Computed values

## zinc-blende ZnSe (space group F-43m), strontium substitutional on zinc
DD-RSH-CAM results
distance from the Sr atom to its nearest neighbour, Se (charge +1): 2.85 Å
displacement of the Sr atom from the lattice site (charge +1): 1.01 Å
distance from the Sr atom to its nearest neighbour, Se (charge 0): 2.79 Å
displacement of the Sr atom from the lattice site (charge 0): 0.13 Å